DFT results

DFT-PBEsol gives Hᵢ migration in Si (silicon) (path: the lowest for long-range travel, charge -1) a migration barrier of 0.34 eV.
RPBE gives diffusion of the Al self-interstitial along the coincidence interface of NiAl(110) with Si-terminated 3C-SiC(111) (10:14 surface unit cells, twist angle 10.9°, in-plane strain in SiC of 1.4% and -0.6%) (remark: the same calculation in r2SCAN missed its lab check; an idealized interface; the defect's lowest form includes an antisite, and might come apart; a path might leave an antisite behind; may depend on the cell's width) a migration barrier (along [001]) of 1.60 eV, a migration barrier in the easiest direction minus the bulk's of 0.89 eV and a migration barrier in the easiest direction minus the bulk's, plus the segregation energy of -2.54 eV.
RPBE predicts that the point defect V_Li in Al₃Li (Pm3̄m) (remark: the same calculation in r2SCAN missed its lab check on diffusion in compounds; a lower path may exist) has a migration barrier of 1.14 eV and an activation energy of diffusion, formation plus migration (stoichiometric crystal at 300 °C) of 1.70 eV.
DFT-r2SCAN gives Hᵢ migration in cubic zinc sulfide (path: the lowest for long-range travel, charge +1) (remark: not checked against measurements) a migration barrier of 0.62 eV, a migration volume (positive if pressure raises the barrier) of -5.6 Å³, a slope of the migration barrier with tensile biaxial strain in the (001) plane (minimum over orientations) of 1 meV/%, a slope of the migration barrier with tensile biaxial strain in the (001) plane (maximum over orientations) of 64 meV/%, a slope of the migration barrier with tensile strain under uniaxial stress along [110] (minimum over orientations) of 1 meV/% and a slope of the migration barrier with tensile strain under uniaxial stress along [110] (maximum over orientations) of 62 meV/%.
optB86b-vdW on r²SCAN geometries predicts that Si migration by the interstitial mechanism in Ti2AlC (P63/mmc) (remark: not checked against measurements) has a migration barrier (within the (001) plane) of 0.23 eV, a upper bound on the migration barrier (in all three dimensions) of 6.30 eV and a solution energy at the highest saddle (against bulk Si) of 0.32 eV.
DFT-PBEsol gives the point defect Alᵢ in Al₃Y (P6₃/mmc) (remark: the same calculation in r2SCAN missed its lab check on diffusion in compounds) a migration barrier (in the basal plane) of 0.01 eV, an activation energy of diffusion, formation plus migration (in the basal plane, stoichiometric crystal at 300 °C) of 3.30 eV, a migration barrier (along c) of 0.26 eV, an activation energy of diffusion, formation plus migration (along c, stoichiometric crystal at 300 °C) of 3.54 eV and a migration barrier counted from the lowest metastable state on its path (along c) of 0.26 eV.
r²SCAN+rVV10 predicts that diffusion of the Si self-interstitial in bulk C54 TiSi2 (remark: the same calculation in r2SCAN missed its lab check) has a migration barrier of 0.07 eV.
DFT-HSE06 predicts that diffusion of the O vacancy in bulk corundum Al2O3 (charge +2) (remark: not checked against measurements; no finite-size charge correction) has a migration barrier of 1.86 eV.
RPBE gives the Mo vacancy on Mo/Si-terminated A15 Mo3Si(100) (ideal cut, lowest-energy termination) (remark: the same calculation in r2SCAN missed its lab check on pure metals' adatoms) a migration barrier (along the faster of two perpendicular surface axes) of 1.44 eV, an activation energy of diffusion, formation plus migration (along the faster of two perpendicular surface axes, stoichiometric crystal at 300 °C) of 2.21 eV, a migration barrier (along the slower of two perpendicular surface axes) of 2.76 eV and an activation energy of diffusion, formation plus migration (along the slower of two perpendicular surface axes, stoichiometric crystal at 300 °C) of 3.52 eV.
RPBE on r²SCAN geometries predicts that Si migration by the vacancy mechanism in Os (P63/mmc) (on Os's site, paired with a vacancy of Os) (remark: not checked against measurements) has a migration barrier (within the (001) plane) of 2.41 eV, a upper bound on the migration barrier (in all three dimensions) of 2.45 eV, a top of the highest hop in which the guest moves (above the lowest guest-vacancy pair) of 0.37 eV and a solute-vacancy binding energy (positive if they attract) of 0.49 eV.
RPBE gives aluminum-on-zirconium-site plus zirconium monovacancy pair in Al₃Zr (zirconium trialuminide) (Pm3̄m) (remark: the same calculation in r2SCAN missed its lab check on diffusion in compounds) a migration barrier of 3.13 eV, an activation energy of diffusion, formation plus migration (stoichiometric crystal at 300 °C) of 5.24 eV and a migration barrier counted from the lowest metastable state on its path of 1.89 eV.
RPBE gives V_Al on the Y-terminated C15 Al₂Y(100) surface (bulk-truncated surface, most stable termination) (remark: the same calculation in r2SCAN missed its lab check on pure metals' adatoms; its lowest form is Y vacancy plus Y on Al's site; may include the magnetism of the slab's underside; uses lower magnetic states in which it wasn't relaxed; this ideal face wouldn't be stable in equilibrium) a migration barrier (along the faster of two perpendicular surface axes) of 1.18 eV, an activation energy of diffusion, formation plus migration (along the faster of two perpendicular surface axes, stoichiometric crystal at 300 °C) of 1.46 eV, a migration barrier counted from the lowest metastable state on its path (along the faster of two perpendicular surface axes) of 0.66 eV, a migration barrier (along the slower of two perpendicular surface axes) of 2.04 eV, an activation energy of diffusion, formation plus migration (along the slower of two perpendicular surface axes, stoichiometric crystal at 300 °C) of 2.32 eV and a migration barrier counted from the lowest metastable state on its path (along the slower of two perpendicular surface axes) of 1.52 eV.
DFT-r2SCAN predicts that silicon-on-zirconium-site plus zirconium monovacancy pair in Zr₂Si (dizirconium silicide) (I4/mcm) (remark: this method missed its lab check on diffusion in compounds; its lowest form is Si vacancy plus 2 × Si on Zr's site; a lower path may exist; uses lower magnetic states in which it wasn't relaxed) has a migration barrier (in the basal plane) of 2.12 eV, an activation energy of diffusion, formation plus migration (in the basal plane, stoichiometric crystal at 300 °C) of 7.83 eV, a migration barrier counted from the lowest metastable state on its path (in the basal plane) of 2.01 eV, a migration barrier (along c) of 1.59 eV, an activation energy of diffusion, formation plus migration (along c, stoichiometric crystal at 300 °C) of 7.30 eV and a migration barrier counted from the lowest metastable state on its path (along c) of 1.48 eV.
DFT-PBEsol gives the Si adatom on CrB-structured CaSi(001) with mixed Ca–Si termination (non-reconstructed surface) (remark: the same calculation in r2SCAN missed its lab check on pure metals' adatoms; a lower path may exist; this ideal face wouldn't be stable in equilibrium) a migration barrier (across [100]) of 1.59 eV.
DFT-PBEsol predicts that the Y adatom on CrB-structured YSi(001) with mixed Si–Y termination (non-reconstructed surface) (remark: the same calculation in r2SCAN missed its lab check on pure metals' adatoms; this ideal face wouldn't be stable in equilibrium) has a migration barrier (along [100]) of 1.66 eV, an activation energy of diffusion, formation plus migration (along [100], stoichiometric crystal at 300 °C) of 3.20 eV, a migration barrier (across [100]) of 1.79 eV and an activation energy of diffusion, formation plus migration (across [100], stoichiometric crystal at 300 °C) of 3.33 eV.
DFT-r2SCAN gives ruthenium diffusing by the vacancy mechanism in NbB₂ (niobium diboride) (P6/mmm) (occupying the Nb lattice site, associated with a missing Nb atom) (remark: not checked against measurements; the ideal crystal is unstable in this method; an upper bound; a lower path may be missing; activation energies built on it missed their lab check) a migration barrier (within the (001) plane) of 4.71 eV, a upper bound on the migration barrier (in all three dimensions) of 7.66 eV and a top of the highest hop in which the guest moves (above the lowest guest-vacancy pair) of 2.71 eV.